A random alloy of Ba0.25Sr0.75Cu2O2 [I41/amd] was studied in r²SCAN, where its heat of mixing equals 2.6 meV per atom, its regular-solution interaction parameter equals 0.069 eV per shared site, its mass per unit volume equals 5.71 g/cm^3 and its (V − V_Vegard)/V_Vegard equals 0.1 %.
Within r²SCAN, the (100) TaSiAs surface [P4/nmm, tetragonal] (top layer TaSiAs, then TaSiAs) is found to have a work function Φ of 4.52 eV.
the (001) Sc2Mg2CuAgAu2 surface [P-4m2, tetragonal] (top layer ScMg, then CuAu and, on the other side, top layer AgAu, then ScMg) was studied in r²SCAN, where its average surface energy equals 1.34 J/m2 and its mean surface stress (f_xx + f_yy)/2 (tension positive) equals 1.3 N/m.
Within r2SCAN+rVV10 with HSE06 band edges, the point defect As_i in InAsSe3 [Cmc21, orthorhombic] (remark: further charges may be stable) is found to have a zero-phonon line (ZPL) for hole capture at q = +2 of 0.81 eV, a d_FC (hole capture, initial charge state +2) of 0.52 eV, a ⟨ħω⟩ (h⁺ capture, initial q = +2) of 10 meV, a lower bound on the Huang–Rhys factor S for hole capture in charge state +2 of 50.8 and a classical barrier height E_b for nonradiative h⁺ capture at q = +2 of 0.04 eV.
Within r²SCAN, a random alloy of TaNbGaC [P63/mmc, hexagonal] is found to have a formation energy per atom of -0.59 eV atom⁻¹.
the (33-1) Mg2CdO3 surface [Cc, monoclinic] (top layer O, then Mg2CdO, from the bulk band edges) was studied in r²SCAN, where its ionization potential equals 5.97 eV.
Within r2SCAN with HSE06 band edges, V on Mg's site in BiMg2O2(PO4) [Pnma] (site 4c at 0.41 0.25 0.8) is found to have an unpaired electron number in the q = +3 state of 0.00, an unpaired electron number in the q = +2 state of 1, an unpaired electron number in the q = +1 state of 2 and an unpaired electron number in the q = 0 state of 3.
Within HSE06, migration of the I vacancy in CsCl-type CsI (1+ charge state) (remark: not checked against measurements) is found to have a barrier height for a single migration step of 4.62 Å (shortest jump length) of 0.27 eV.
The point defect Sc_W in ScWN3 [R3c, rhombohedral] (atomic chemical potentials pinned by the products of host decomposition) was studied in r2SCAN with HSE06 band edges, where its formation energy (E_F = E_g/2) equals 3.13 eV.
Within r²SCAN, the (0001) NiAs-type IrSb surface (top layer Sb, then Ir and, on the other side, top layer Ir, then Sb) is found to have an average surface energy of 1.77 J/m2 and a mean surface stress (f_xx + f_yy)/2 (tension positive) of 2.2 N/m.
Within r²SCAN, Ba2MgSi2O7 [C2/c] is found to have an average volume per atom of 14.9 Å³/atom.
Within HSE06, C_O-V_O in monoclinic Ga2O3 (remark: C_O–v_O(+6) may not be converged; the host may rearrange around C_O–v_O(+6); shallow levels aren't counted) is found to have a maximum stable charge of 6 e.